Q: What does HSE give for a (100)-oriented surface of Rb2AgBiCl6 (rubidium silver bismuth chloride) in I4/m (14.6 Å film)?
A: The E_surf is 0.16 J/m2.